chalcopyrite CuBSe2 / r2SCAN / formation energy from the elements: -0.19 eV/atom
Ba4NiBiO8 (space group #65) / BLYP (remark: doubtful: it includes the strain energy of another functional's geometry) / formation energy from the elements: -2.08 eV/atom
CoTeCl (space group #12) / HSE06 (remark: doubtful: it includes the strain energy of another functional's geometry) / formation energy from the elements: -0.50 eV/atom
RbBe4As2P (space group C2/m) / SevenNet-0 (machine-learned potential) / formation energy from the elements: -0.29 eV/atom
BaSrAgP (space group #216) / PET-MAD-S 1.6 (machine-learned potential) / formation energy from the elements: -0.76 eV/atom
Ta3Mo2CN4 (space group #156) / r²SCAN+SOC / formation energy from the elements: -0.88 eV/atom
SnCd3SeTe3 (space group #160) / HSE06 (remark: doubtful: it includes the strain energy of another functional's geometry) / formation energy from the elements: -0.46 eV/atom
Sc3Au2Al4 (space group #12) / r²SCAN-L (remark: doubtful: it includes the strain energy of another functional's geometry) / formation energy from the elements: -0.63 eV/atom
In3Al3Sb2As4 (space group #156) / MS1 / formation energy from the elements: -0.30 eV/atom
Fe2AuCo2NiGa2 (space group P-4m2) / r2SCAN (remark: doubtful: it relaxed to a cell whose proportions differ from the given one's by over 8%) / formation energy from the elements: -0.13 eV/atom
La2AlSi2 (space group #71) / r2SCAN / formation energy from the elements: -0.69 eV/atom
Ti3MoPd2 (space group P-3m1) / BEEF-vdW (remark: doubtful: it includes the strain energy of another functional's geometry) / formation energy from the elements: -0.36 eV/atom
MoRu4Al3 (space group #123) / LAK / formation energy from the elements: -0.68 eV/atom
Pd3In4 (space group #166) / PBEsol / formation energy from the elements: -0.37 eV/atom
Na2CeN2 (space group P-3m1) / TM (remark: doubtful: the cell isn't fully relaxed) / formation energy from the elements: -0.66 eV/atom
NbMo3Se6Te2 (space group #156) / rev-vdW-DF2 / formation energy from the elements: -0.59 eV/atom
BeZnSi2P4 (space group #39) / WC (remark: doubtful: it includes the strain energy of another functional's geometry) / formation energy from the elements: -0.31 eV/atom
MgZr3Ir2NiGa2 (space group #38) / LDA / formation energy from the elements: -0.72 eV/atom
Hf2Zr4MnSn2 (space group Amm2) / r2SCAN / formation energy from the elements: -0.31 eV/atom
HfAlGe (space group #63) / HSE06 (remark: doubtful: it includes the strain energy of another functional's geometry) / formation energy from the elements: -0.49 eV/atom
AuIF6 (space group Fm-3m) / HSE06 (remark: doubtful: it includes the strain energy of another functional's geometry) / formation energy from the elements: -1.17 eV/atom
MgTaRu2 (space group P4/mmm) / HSE06 / formation energy from the elements: -0.52 eV/atom
YCo2Sb2 (space group I4/mmm) / HSE06 (remark: doubtful: it includes the strain energy of another functional's geometry) / formation energy from the elements: -0.40 eV/atom
MgLaCuAsP (space group #8) / rev-vdW-DF2 (remark: doubtful: it includes the strain energy of another functional's geometry) / formation energy from the elements: -0.91 eV/atom